We ran r2SCAN+rVV10 on a 2D sheet of ScGe2SbS5 (2L, θ = 180°, S aligned over a deeper S atom) and found that its a-axis lattice constant is 3.801 Å, its avg. NN distance rNN is 2.625 Å, its thickness between the outermost atoms is 27.87 Å and its center-to-center interlayer distance is 15.47 Å.
We ran r2SCAN+D3(BJ) on a 2D sheet of InGaS2 (indium gallium sulfide) (bilayer, 0° twist, S atop S) and found that its a-axis lattice constant is 3.708 Å, its avg. NN distance rNN is 2.428 Å, its thickness between the outermost atoms is 13.56 Å and its center-to-center interlayer distance is 8.655 Å.
We ran PBE on Pt2Ru2GeSi3 (space group Pm, no. 6) and found that its a-axis lattice constant is 5.712 Å, its b-axis length is 3.209 Å, its c-axis lattice parameter is 6.441 Å, its theoretical density is 10.54 g/cm³, its avg. NN distance rNN is 2.440 Å and its conventional-cell β is 90.21 deg.
When Fe2Co2N (iron cobalt nitride) (space group P4/mmm, no. 123) is calculated with PBE, the a-axis lattice constant is 3.784 Å, the c-axis lattice parameter is 3.683 Å, the theoretical density is 7.669 g/cm³, the avg. NN distance rNN is 2.021 Å and the average distance from Co to its 2 nearest neighbors is 2.241 Å.
When lanthanum yttrium oxide (space group P3m1, no. 156) is calculated with PBE, the a-axis lattice constant is 3.812 Å, the c-axis lattice parameter is 6.047 Å, the theoretical density is 6.018 g/cm³, the avg. NN distance rNN is 2.333 Å and the average distance from La to its 7 nearest neighbors is 2.499 Å.
We ran PBE on Nb3AsP2 (space group Imm2, no. 44) and found that its a-axis lattice constant is 3.399 Å, its b-axis length is 10.12 Å, its c-axis lattice parameter is 11.54 Å, its theoretical density is 6.955 g/cm³, its avg. NN distance rNN is 2.548 Å and its average distance from Nb to its 6 nearest neighbors is 2.575 Å.
When HgZnSTe (space group P3m1, no. 156) is calculated with r2SCAN, the a-axis lattice constant is 4.258 Å, the c-axis lattice parameter is 6.946 Å, the theoretical density is 6.482 g/cm³, the avg. NN distance rNN is 2.471 Å and the mean nearest-neighbour distance of Zn is 2.318 Å.
We ran PBEsol on InGaAs2 (indium gallium arsenide) (space group P-4m2, no. 115) and found that its a-axis lattice constant is 4.149 Å, its c-axis lattice parameter is 17.68 Å, its theoretical density is 5.472 g/cm³, its avg. NN distance rNN is 2.533 Å and its average distance from As to its 4 nearest neighbors is 2.546 Å.
When TiZrGe (titanium zirconium germanide) (space group Cmcm, no. 63) is calculated with PBEsol, the a-axis lattice constant is 3.827 Å, the b-axis length is 10.02 Å, the c-axis lattice parameter is 5.589 Å, the theoretical density is 6.560 g/cm³, the avg. NN distance rNN is 2.656 Å and the average distance from Ge to its 9 nearest neighbors is 2.758 Å.
In experiments on Hf (P63/mmc), a = 3.195 Å and the density is 13.2 g/cm³ (293 K). We ran PBE on hcp hafnium (space group P63/mmc, no. 194) and found that its a-axis lattice constant is 3.202 Å, its c-axis lattice parameter is 5.055 Å, its theoretical density is 13.21 g/cm³, its avg. NN distance rNN is 3.132 Å and its average distance from Hf to its 12 nearest neighbors is 3.167 Å.
When HfSiC2 (space group P63mc) is calculated with PBEsol, the a-axis lattice constant is 3.345 Å, the c-axis lattice parameter is 10.71 Å, the theoretical density is 7.375 g/cm³, the avg. NN distance rNN is 1.945 Å and the average distance from Hf to its 4 nearest neighbors is 2.112 Å.
We ran PBE+D3(BJ) on a sheet of HfSTe (two layers, parallel, S over S) and found that its a-axis lattice constant is 3.748 Å, its avg. NN distance rNN is 2.653 Å, its thickness between the outermost atoms is 9.496 Å and its center-to-center interlayer distance is 6.263 Å.
When a sheet of BiSbTe3 (two layers, turned 180°, Te over Te) is calculated with PBE+D3(BJ), the a-axis lattice constant is 4.288 Å, the avg. NN distance rNN is 3.051 Å, the thickness between the outermost atoms is 18.77 Å and the center-to-center interlayer distance is 11.27 Å.
When a 2D sheet of Hf2N2IBr (180°-twisted bilayer, I-on-N stacking) is calculated with PBE+D3(BJ), the a-axis lattice constant is 3.639 Å, the avg. NN distance rNN is 2.415 Å, the thickness between the outermost atoms is 16.80 Å and the center-to-center interlayer distance is 10.07 Å.
When SnPbSeTe (space group P4/mmm, no. 123) is calculated with PBEsol, the a-axis lattice constant is 4.406 Å, the c-axis lattice parameter is 6.199 Å, the theoretical density is 7.346 g/cm³, the avg. NN distance rNN is 3.100 Å and the average distance from Te to its 6 nearest neighbors is 3.110 Å.
When a 2D sheet of cobalt dioxide (bilayer, 0° twist, O atop O) is calculated with r2SCAN+D3(BJ), the a-axis lattice constant is 2.778 Å, the avg. NN distance rNN is 1.856 Å, the thickness between the outermost atoms is 6.573 Å and the center-to-center interlayer distance is 4.703 Å.
We ran PBE+D3(BJ) on a 2D sheet of bismuth telluride (bilayer, 0° twist, Te atop Te) and found that its a-axis lattice constant is 4.335 Å, its avg. NN distance rNN is 3.089 Å, its thickness between the outermost atoms is 18.90 Å and its center-to-center interlayer distance is 11.32 Å.
When a 2D sheet of CrPI (bilayer, parallel stacking, P over Cr) is calculated with rev-vdW-DF2, the a-axis lattice constant is 3.546 Å, the avg. NN distance rNN is 2.502 Å, the thickness between the outermost atoms is 9.093 Å and the center-to-center interlayer distance is 6.011 Å.
When BaPbSn2O6 (space group P4/mmm) is calculated with r2SCAN, the a-axis lattice constant is 4.110 Å, the c-axis lattice parameter is 8.211 Å, the theoretical density is 8.118 g/cm³, the avg. NN distance rNN is 2.219 Å and the average distance from Sn to its 6 nearest neighbors is 2.054 Å.
We ran PBE+D3(BJ) on a 2D sheet of platinum disulfide (bilayer, 0° twist, S atop S) and found that its a-axis lattice constant is 3.537 Å, its avg. NN distance rNN is 2.389 Å, its thickness between the outermost atoms is 8.454 Å and its center-to-center interlayer distance is 5.973 Å.
We ran PBEsol on silver gallium oxide (space group P3m1, no. 156) and found that its a-axis lattice constant is 3.135 Å, its c-axis lattice parameter is 6.190 Å, its theoretical density is 6.604 g/cm³, its avg. NN distance rNN is 1.934 Å and its average distance from Ag to its 4 nearest neighbors is 2.288 Å.
When a 2D sheet of titanium diselenide is calculated with PBE+D3(BJ), the a-axis lattice constant is 3.479 Å, the avg. NN distance rNN is 2.549 Å and the thickness between the outermost atoms is 3.138 Å.
We ran PBE+D3(BJ) on a 2D sheet of gallium selenide (180°-twisted bilayer, Se-on-Ga stacking) and found that its a-axis lattice constant is 3.770 Å, its avg. NN distance rNN is 2.462 Å, its thickness between the outermost atoms is 12.81 Å and its center-to-center interlayer distance is 7.992 Å.
When a 2D sheet of GaInSeTe (bilayer, parallel stacking, Se over Ga) is calculated with PBE+D3(BJ), the a-axis lattice constant is 4.049 Å, the avg. NN distance rNN is 2.643 Å, the thickness between the outermost atoms is 13.50 Å and the center-to-center interlayer distance is 8.307 Å.
When a 2D sheet of hafnium disulfide (double layer, interlayer rotation 180°, S–S eclipsed across the interface) is calculated with PBE+D3(BJ), the a-axis lattice constant is 3.606 Å, the avg. NN distance rNN is 2.539 Å, the thickness between the outermost atoms is 9.232 Å and the center-to-center interlayer distance is 6.324 Å.
When LaNi2Ge2 (I4/mmm) is measured, a = 4.187, c = 9.918 Å (CeAl2Ga2 type). We ran PBE on LaNi2Ge2 (lanthanum nickel germanide) (space group I4/mmm, no. 139) and found that its a-axis lattice constant is 4.216 Å, its c-axis lattice parameter is 9.925 Å, its theoretical density is 7.561 g/cm³, its avg. NN distance rNN is 2.570 Å and its average distance from Ni to its 4 nearest neighbors is 2.398 Å.
We ran r2SCAN+D3(BJ) on a 2D sheet of MoSTe and found that its a-axis lattice constant is 3.351 Å, its avg. NN distance rNN is 2.521 Å and its thickness between the outermost atoms is 3.358 Å.
We ran PBE+D3(BJ) on a 2D sheet of tin disulfide (double layer, interlayer rotation 180°, S–S eclipsed across the interface) and found that its a-axis lattice constant is 3.660 Å, its avg. NN distance rNN is 2.584 Å, its thickness between the outermost atoms is 9.581 Å and its center-to-center interlayer distance is 6.606 Å.
When a sheet of GeSb2Se4 (two layers, parallel, Se over a deeper Se) is calculated with rev-vdW-DF2, the a-axis lattice constant is 4.004 Å, the avg. NN distance rNN is 2.788 Å, the thickness between the outermost atoms is 23.58 Å and the center-to-center interlayer distance is 13.11 Å.
When EuSrAg2As2 (europium strontium silver arsenide) (space group P-3m1, no. 164) is calculated with PBEsol, the a-axis lattice constant is 4.474 Å, the c-axis lattice parameter is 8.048 Å, the theoretical density is 7.202 g/cm³, the avg. NN distance rNN is 2.813 Å and the average distance from Ag to its 3 nearest neighbors is 2.583 Å.
We ran rev-vdW-DF2 on a 2D sheet of GeSb2S4 (bilayer, parallel stacking, S over Sb) and found that its a-axis lattice constant is 3.847 Å, its avg. NN distance rNN is 2.657 Å, its thickness between the outermost atoms is 23.01 Å and its center-to-center interlayer distance is 12.97 Å.
When a sheet of InGaSe2 (two layers, parallel, Se over a hollow) is calculated with PBE+D3(BJ), the a-axis lattice constant is 3.894 Å, the avg. NN distance rNN is 2.571 Å, the thickness between the outermost atoms is 13.29 Å and the center-to-center interlayer distance is 8.168 Å.